crystal  space group  theory  result
YBi2S4Cl  C2/m  r²SCAN+rVV10 shifted to the HSE06 gap  static refractive index n(0) 2.85; high-frequency dielectric constant 8.10; refractive index at a wavelength of 589 nm 3.10; optical birefringence (λ → ∞) 0.139; birefringence at 589 nm 0.174; lowest photon energy with direct absorption coefficient α$_{dir}$ ≥ 1 μm⁻¹ 2.94 eV
CoFeP$_{2}$O$_{8}$  P2$_{1}$/m  r²SCAN+U shifted to the HSE06 gap  static refractive index n(0) 1.93; high-frequency dielectric constant 3.72; refractive index at a wavelength of 589 nm 2.04; optical birefringence (λ → ∞) 0.260; birefringence at 589 nm 0.386; constringence 7.9
Sr$_{2}$Si$_{2}$O$_{5}$(OH)$_{2}$·H$_{2}$O  Fdd2  r²SCAN shifted to the HSE06 gap  static refractive index n(0) 1.60; high-frequency dielectric constant 2.55; refractive index at a wavelength of 589 nm 1.61; optical birefringence (λ → ∞) 0.010; birefringence at 589 nm 0.011; constringence 74
ordered LiGaTe$_{1.5}$Se$_{0.5}$  C2  r²SCAN+rVV10 shifted to the HSE06 gap  static refractive index n(0) 2.55; high-frequency dielectric constant 6.52; refractive index at a wavelength of 589 nm 2.80; optical birefringence (λ → ∞) 0.034; birefringence at 589 nm 0.078; lowest photon energy with direct absorption coefficient α$_{dir}$ ≥ 1 μm⁻¹ 2.79 eV